First-principles data

r2SCAN+rVV10 predicts that an O atom (in O2; bonded to O, and to Si of the surface) of reacted O2 (turned into CH3O2 (with CH3 from the slab, on Si)) on α-cristobalite SiO2(101) with 2.4 OSiMe3 and 2.4 OH per nm² (coverage 0.61 per nm²) (remark: one of several forms of this termination; other products may be lower) has an O–O bond length of 1.47 Å, a distance from adsorbate O to the bonded surface Si atom of 1.68 Å and a height above the topmost non-hydrogen atom of the adsorbate-free surface of -1.0 Å.
r2SCAN predicts that the Al–O complex (Al_Ga–O_i) in indium gallium zinc oxide (space group P2/m) (row-type Ga/Zn arrangement, net charge: 0, defect symmetry: Cs) has an oxygen–oxygen bond distance in the defect centre of 1.448 Å, an average Al–O bond length over 5 bonds to the defect Al of 1.845 Å and a total spin magnetic moment of 0 μB.
r2SCAN+rVV10 predicts that an O atom (in O2; bonded to O, and to Si of the surface) of reacted O3 (split into O (on Si) and O2 (on N and Si)) on beta-Si3N4 (0001) (clean surface) (coverage 0.67 × 10¹⁴ cm⁻²) (remark: the surface is metastable, as it has a lower form; other products may be lower) has an O–O bond length of 1.57 Å, a distance from adsorbate O to the bonded surface Si atom of 1.67 Å and a height above the topmost non-hydrogen atom of the adsorbate-free surface of 0.9 Å.
r2SCAN predicts that interstitial O (O_i) in wurtzite zinc monoxide (defect charge 0, near-Cs geometry, strictly C1) has an oxygen–oxygen bond distance in the defect centre of 1.468 Å and a total spin magnetic moment of 0 μB.